Simulation summary

1. Mn2(CO3)3 in P1: r2SCAN+U mh* (10° from b) 2.5 m0, mh at 14° to the (001) plane normal 8.6 m0, effective mass of holes at 13° to the bc-plane normal 30 m0
2. K2NpBr2Cl4 in C2/m, #12: r2SCAN+rVV10 hole effective mass along b 12 m0, hole effective mass at 6° from the a axis 14 m0, mh at 6° to the (001) plane normal 28 m0